DFT results

Zr$_4$W [I4/m, No. 87] by GGA-PBEsol => min. optical phonon freq. at Γ (imag. as negative) 93.36 1/cm
InFBrI [R3m, No. 160] by BEEF-vdW => min. optical phonon freq. at Γ (imag. as negative) 33.03 1/cm
Zn$_4$InGaO$_7$ [P6$_3$/mmc, No. 194], ε$_{biax}$ = -2.4% in the (11-20) plane by r²SCAN => min. optical phonon freq. at Γ (imag. as negative) 23.84 1/cm, direction-averaged optical dielectric constant 4.114, directionally averaged long-wavelength refractive index 2.028
RbRhS2 [R-3m] by SevenNet-0 (machine-learned potential) => min. optical phonon freq. at Γ (imag. as negative) 72.44 1/cm
KClF$_6$ [R-3, No. 148], uniaxial [11-20] strain of +1.5% by r2SCAN+D3(BJ) => min. optical phonon freq. at Γ (imag. as negative) 69.33 1/cm, direction-averaged optical dielectric constant 2.502, directionally averaged long-wavelength refractive index 1.582
NaLuO$_2$ [P6$_3$/mmc, No. 194], uniaxial [1-100] strain of -1% by GGA-PBEsol => min. optical phonon freq. at Γ (imag. as negative) 32.74 1/cm, direction-averaged optical dielectric constant 3.731, directionally averaged long-wavelength refractive index 1.932
Ga$_2$AlBP$_4$ [P3m1, No. 156], ε$_{biax}$ = +3% in the (10-10) plane by GGA-PBEsol => min. optical phonon freq. at Γ (imag. as negative) 70.50 1/cm
HOF [P2$_1$2$_1$2$_1$, No. 19] by r2SCAN+D3(BJ) => min. optical phonon freq. at Γ (imag. as negative) 81.14 1/cm
Hf$_2$V$_3$Cr [R-3m, No. 166] by GGA-PBEsol => min. optical phonon freq. at Γ (imag. as negative) 140.8 1/cm
BaSb$_2$Al$_2$O$_7$ [R32, No. 155], [11-20] axis strained by +2.4%, remaining dimensions unchanged by GGA-PBEsol => min. optical phonon freq. at Γ (imag. as negative) 41.71 1/cm, direction-averaged optical dielectric constant 3.476, directionally averaged long-wavelength refractive index 1.864
MgPb$_4$SeTe$_4$ [Imm2, No. 44], in the MgHg$_4$SeTe$_4$ lattice by r²SCAN => min. optical phonon freq. at Γ (imag. as negative) -62.90 1/cm
TaSnSe$_2$ [P-6m2, No. 187] by GGA-PBEsol => min. optical phonon freq. at Γ (imag. as negative) 29.13 1/cm, basal-plane resistivity due to electron-phonon scattering at 300 K 32.64 uOhm cm, c-axis ρ$_e$-ph at 300 K 98.33 uOhm cm, electron-phonon coupling constant λ 0.624, conduction-electron mean free path at 300 K 6.994 nm
Sc$_3$AsS$_2$Se$_4$ [Cm, No. 8], [010] axis strained by +2.25%, remaining dimensions unchanged by MACE-MPA-0+D3(BJ) (machine-learned potential) => min. optical phonon freq. at Γ (imag. as negative) 63.99 1/cm
ordered CdS$_{0.5}$Te$_{0.5}$ [Pmn2$_1$, No. 31] by rVV10 => min. optical phonon freq. at Γ (imag. as negative) 28.82 1/cm
LiRhF4 [Cmmm], -1.2% uniaxial strain along [010] by Hartree-Fock+SOC => min. optical phonon freq. at Γ (imag. as negative) 85.08 1/cm
BiSBr [P2$_1$/m, No. 11], ε$_{biax}$ = +1.6% in the (100) plane by HSE06+D3 => min. optical phonon freq. at Γ (imag. as negative) 38.16 1/cm
Al3B2P3As2 [R3m], +1.5% biaxial strain in the (0001) plane by HSEsol => min. optical phonon freq. at Γ (imag. as negative) 69.08 1/cm
In5GaAs3PSb2 [P1], -2.4% biaxial strain in the (010) plane by r²SCAN => min. optical phonon freq. at Γ (imag. as negative) 40.27 1/cm
CaB2C2 [Pnnm] by GGA-PBEsol => min. optical phonon freq. at Γ (imag. as negative) 129.1 1/cm
MgPbSn$_4$Se$_6$ [P2/m, No. 10] by r²SCAN => min. optical phonon freq. at Γ (imag. as negative) -42.12 1/cm
C49 HfSi$_2$ [Cmcm, No. 63] by PET-OMat-S (machine-learned potential) => min. optical phonon freq. at Γ (imag. as negative) 103.1 1/cm
Ta5ZrC3 [P3m1] by MACE-MPA-0 (machine-learned potential) => min. optical phonon freq. at Γ (imag. as negative) 39.29 1/cm
PdSi$_2$ [Fm-3m, No. 225] by PET-OMat-S (machine-learned potential) => min. optical phonon freq. at Γ (imag. as negative) 235.8 1/cm
VTe$_2$ [P-3m1, No. 164] by BEEF-vdW (remark: doubtful: it relaxed to a cell whose proportions differ from the given one's by over 8%) => min. optical phonon freq. at Γ (imag. as negative) 95.69 1/cm
rock-salt ZrN [Fm-3m], -2.4% biaxial strain in the (111) plane by AM05 => min. optical phonon freq. at Γ (imag. as negative) 520.1 1/cm
Ti$_2$NiB$_2$ [Cmmm, No. 65] by r²SCAN => min. optical phonon freq. at Γ (imag. as negative) 209.3 1/cm
C$_3$BrN [P2$_1$/m, No. 11], in the C$_3$ClN lattice by rVV10 (remark: doubtful: it relaxed to a cell whose proportions differ from the given one's by over 8%) => min. optical phonon freq. at Γ (imag. as negative) 50.43 1/cm
wurtzite InAs, uniaxial [11-20] strain of +1% by GGA-PBEsol => min. optical phonon freq. at Γ (imag. as negative) 38.19 1/cm
LaPd$_4$Cu [Cmmm, No. 65] by PET-OMat-S (machine-learned potential) => min. optical phonon freq. at Γ (imag. as negative) 43.18 1/cm
Sn$_3$Se$_4$Te$_2$ [P-3m1, No. 164] by r2SCAN+rVV10 => min. optical phonon freq. at Γ (imag. as negative) 16.99 1/cm
MgSc$_2$Zr [P4/mmm, No. 123] by GGA-PBEsol => min. optical phonon freq. at Γ (imag. as negative) 140.5 1/cm
Cd$_2$SiSeS$_3$ [P1, No. 1] by GGA-PBEsol => min. optical phonon freq. at Γ (imag. as negative) 60.03 1/cm